CuHg2InSe4 (Cm) by PBEsol+D3 (remark: doubtful: it includes the strain energy of another functional's geometry) => formation energy -0.3 eV/atom